Simulation summary

SiH3N(CH3)2(ads) → SiH2N(CH3)2(ads) + H(ads) on Si-terminated TaSi2(10-12), CH3O-precovered at 7.9 nm⁻², cell cross-section 1.53 nm^2 by r2SCAN+rVV10//rev-vdW-DF2 (remark: the same calculation in rev-vdW-DF2 missed its lab check on clean surfaces' barriers; the layer has a lower arrangement that the search missed; the surface itself rearranges; counts from the reactant's rearranged layer; the top may be too high, as its layer is in a higher form than the reactant's; the search may have missed a lower arrangement of the layer; may include a further rebuilding of the surface; it binds differently on the clean surface) → transition-state destabilization relative to the clean surface, both energies referenced to the gas (positive = less stable) 2.11 eV
Si(100)-(2×1):F with F–Si–Si–F dimers, F atom (in C4F5; bonded to C; F-C 1.35 Å) of reacted hexafluorobutadiene (split into C4F5 (on Si) and F (on Si)), areal coverage of 0.85 per square nanometer by r2SCAN ΔSCF on r2SCAN+rVV10 geometries (remark: its lab check passed, but had no case like this; other products may be lower) → F 1s BE (vs. E_vac of the adsorbate-free surface, one-point calibration to experiment) 692.84 eV
bare bixbyite Y2O3(111), etch step *Y + *OH + HF(g) → *Y-F + H2O(g) (HF turning OH into H2O; once the site has reacted with 1 HF), 1.94 nm² cell by HSE06-D3(BJ)//r2SCAN+rVV10 (remark: not checked against measurements; a higher saddle may lie on the way; the barrier may be largely the molecule's release from another site) → activation energy from the adsorbed state 1.07 eV, transition-state energy relative to the separated reactants -0.13 eV, ΔE‡_rev (adsorbed products → TS) 1.24 eV
substitutional Zr on the Al site at the Σ3 (111)[1-10] symmetric tilt grain boundary of CsCl-type RhAl, one segregated atom for every 0.61 nm² of boundary by DFT-PBEsol (remark: not checked against measurements) → segregation energy at the most stable site, relative to a substitutional site in bulk RhAl (negative = favorable segregation) -0.29 eV
amorphous HfO2 on amorphous In2O3, O vacancy with 2 N in place of 2 O beside it (charge +6; 0.7 Å into the amorphous In2O3 from the interface; nearest its centre are O at 1.1 Å, Hf at 1.2 Å and N at 2.1 Å) in a stack by PBEsol on HSE06 geometries (remark: atoms' shifts narrowly missed their lab check; one small model of the interface; includes a wider rearrangement of the stack; an unsure alignment; atoms move off their sites; the defect has rebonded away from its first site) → initial-state O 1s binding energy shift due to the defect, for a single atom 1.1 Å from the defect centre 1.48 eV, initial-state Hf 4f binding energy shift due to the defect, for a single atom 1.2 Å from the defect centre 0.45 eV, initial-state O 1s binding energy shift due to the defect, for a single atom 2.5 Å from the defect centre 0.07 eV, initial-state O 1s binding energy shift due to the defect, for a single atom 2.6 Å from the defect centre 0.42 eV, initial-state O 1s binding energy shift due to the defect, for a single atom 2.7 Å from the defect centre 2.19 eV, initial-state In 3d binding energy shift due to the defect, for a single atom 2.8 Å from the defect centre 0.81 eV
clean W(110), O atom (in OH; bonded to H, and to 3 W of the surface) of the adsorbed product of the step H2O → OH* + H* (H2O dissociates at a bond to H), areal coverage of 0.88 per square nanometer by r2SCAN on r2SCAN+rVV10 geometries (remark: the product may have lower forms) → atoms-in-molecules (AIM) charge on O in the ground state -1.35 e, QTAIM charge of O in the presence of the core hole, including the hole's charge -0.93 e, adsorbate Bader electron gain in the core-hole state (overstates charge transfer) 0.45
decomposition of the NH adsorbate to H and N adatoms on platinum (111) by optB88-vdW//rev-vdW-DF2 (remark: the same calculation in rev-vdW-DF2 missed its lab check) → reaction barrier measured from the adsorbed reactant 1.35 eV
Ga vacancy near the interface of SiO2 on polar Al0.25Ga0.75N, interface 1, metal-polar (0001) surface of Al0.25Ga0.75N adjoining SiO2: site 5.8 Å within Al0.25Ga0.75N, bonded to 4 N by DFT-HSE06 (remark: one site in one model; not converged with the cell's size; an unsure charge correction; this method missed its lab check) → E(-2/-3) − EV, with EV of amorphous SiO2 3.04 eV, trap depth below the conduction band of amorphous SiO2, -2/-3 transition 4.43 eV
NH3 adsorbed on Ru(0001) precovered with 1.3 hfac per nm², 1.59 nm² cell, hfac: hexafluoroacetylacetonate by optB88-vdW//rev-vdW-DF2 (remark: the same calculation in rev-vdW-DF2 missed its lab check on clean surfaces) → adsorption energy E_ads (negative = bound) -1.65 eV
amorphous In-Ga-Zn-O (In:Ga:Zn = 3:1:2), Ga atom (bonded to 4 O; 2.86 Å from the defect) at an O vacancy (charge 0; the missing O was bonded to 3 In and 1 Ga; nearest metals In at 1.9 Å, In at 2.1 Å, In at 2.3 Å, Ga at 2.9 Å and Zn at 3.3 Å) by LAK on r2SCAN geometries (remark: such values missed their lab check; a learned potential made the glass) → quadrupole interaction constant C_Q of the ⁷¹Ga nucleus 27.9 MHz
sapphire (alumina), Mg_{Al}-Zr_{Al} pair, charge -1, spin 1/2, about C1 symmetry, nucleus: O with 2 Al at 1.78 to 1.89 Å, 1 Mg at 1.98 Å and 1 Zr at 2.15 Å, 2.15 Å from the atom with the most spin by r2SCAN on HSE06 geometries (remark: in a test radical the isotropic part was over 25% off the all-electron value) → isotropic ¹⁷O hyperfine constant A_iso -9.98 MHz, axial component of the ¹⁷O hyperfine tensor, (A∥ − A_iso)/2 -3.46 MHz
interstitial O near the interface of Al2O3 on GaN(0001), 3.8 Å into the amorphous Al2O3 from interface 1, the Ga face, (0001), of GaN against Al2O3, bonded to 2 Al + 1 O at charge 0, bonded to 3 Al at charge -2 by DFT-HSE06 (remark: one site in one model) → net spin polarization N↑ − N↓ in charge state -1 1 Bohr magnetons, minimum bond length at the O atom (O–Al bond), charge state -1 1.841 angstrom, IAO-based partial atomic charge on O at total charge -1 -0.66 e, largest local magnetic moment by Hirshfeld analysis, on O, charge state -1 0.51 Bohr magnetons
ruthenium aluminide [Pm-3m], chromium diffusion via vacancies, replacing ruthenium, with a ruthenium-site vacancy as its partner by PBEsol on r2SCAN geometries (remark: not checked against measurements; an upper bound; activation energies built on it missed their lab check) → Em (3D) 2.30 eV, highest transition-state energy among the impurity hops, referenced to the ground-state impurity–vacancy complex 2.13 eV
H/Si0.5Ge0.5(100)-(2×1) at a coverage of 1 H per dimer atom, one impact of a neutral 25 eV Ar atom, normal incidence, aimed 0.1 Å from the highest Si atom, on a line passing 0.50 Å from an H 1.4 Å above the top and 0.10 Å from an Si at the top, slab at 0 K, depths below the host's highest atom, negative above it by r2SCAN molecular dynamics (remark: one trajectory, not a mean) → depth coordinate of the projectile at time 33.4 fs -1.16 angstrom, depth coordinate of the projectile at time 67.3 fs -0.69 angstrom, depth coordinate of the projectile at time 143.3 fs -1.21 angstrom, depth coordinate of the projectile at time 212.4 fs -1.87 angstrom, depth coordinate of the projectile at time 329.6 fs -3.20 angstrom, depth coordinate of the projectile at time 405.4 fs -4.33 angstrom
dissociation of adsorbed AlI3 into adsorbed AlI2 and I on PF3-precovered Al/Ni-terminated NiAl(110) (3.2 PF3/nm²), cell cross-section 0.94 nm^2 by r2SCAN+rVV10//rev-vdW-DF2 (remark: the same calculation in rev-vdW-DF2 missed its lab check on clean surfaces' barriers; it may split as it lands; the saddle has no imaginary mode on a rigid slab; the layer rearranges into a higher form than its reference, and a lower one may exist; an earlier saddle may be higher; the top lies below the separated reactants or products) → reaction barrier measured from the adsorbed reactant -0.04 eV
clean (11-20)-oriented GaN surface, reaction AsH3(g) → AsH2* + H* (dissociative adsorption; AsH2 goes to the Ga atom and H to the N atom) at two bonded surface atoms (bare Ga and bare N), slab area 1.14 nm² per cell by r2SCAN+rVV10 → vibrational zero-point contribution to the energy barrier from the adsorbed state -0.12 eV, zero-point energy correction to the transition-state energy relative to the separated reactants -0.05 eV, vibrational zero-point contribution to the adsorption energy ΔE_ads in the pre-reaction complex 0.07 eV, ΔZPE_rxn (separated reactants → product) 0.13 eV